BaIrGeO6 (P312), (11-20) surface, 7.7 Å film
functional: HSE
remark: not the ground state
electron affinity: 5.78 eV

RhAsTe, thin (001)-oriented layer, thickness ~12 Å, Bi replacing the outermost As atoms
functional: HISS
electron affinity: 4.31 eV

SrPb2O2Cl2 (C2/m), sheet, 2 layers
functional: TASK
electron affinity: 2.09 eV

InSbSe3 (Pnma, no. 62), (100) surface, 10.1 Å thick film
functional: HISS
electron affinity: 4.70 eV

copper cadmium gallium sulfide (CuCd2GaS4) (Cm, no. 8), (010) surface, 3.9 Å thick film
functional: LDA
electron affinity: 3.96 eV

Pb4SnSSe4 (R3m, no. 160), (11-20) surface, 4.3 Å thick film
functional: revTPSS
electron affinity: 3.12 eV

BaSe3 (Cmcm), (001) surface, 8.8 Å film
functional: r²SCAN+D4
electron affinity: 3.67 eV

hexagonal LaBr3 (P63/m, no. 176), (0001) surface, 11.1 Å thick film
functional: HSE
electron affinity: 2.74 eV

silver mercury indium sulfide (AgHg2InS4) (Cm, no. 8), (010) surface, 4.1 Å thick film
functional: LDA
electron affinity: 4.07 eV

rubidium cadmium oxide (Rb2CdO2) (Pbcn, no. 60), (001) surface, 12.6 Å thick film
functional: r²SCAN
electron affinity: 1.39 eV

Cu2SiSe3 (Imm2, no. 44), (010) surface, 11.5 Å thick film
functional: r²SCAN+D3(BJ)-ATM
electron affinity: 4.39 eV

Mo4S5Se2Te, substitutional Sb on the Se site (site 2 of 2) in a sheet, 1-in-8 replacement
functional: HSEsol
remark: doubtful
electron affinity: 4.97 eV

Sr2CuO2Br (R-3m, no. 166), (11-20) surface, 6.0 Å thick film
functional: SG4
electron affinity: 1.65 eV

Li4OBr2 (I4/mmm), (100) surface, 7.8 Å film
functional: rMS-RPBEl
electron affinity: 1.23 eV

mercury zinc sulfide (HgZnS2) (Pna21, no. 33), (010) surface, 4.0 Å thick film
functional: r²SCAN+SOC
electron affinity: 3.76 eV

silver tin selenide (Ag2SnSe3) (Cmc21, no. 36), (010) surface, 7.3 Å thick film
functional: LDA
electron affinity: 4.95 eV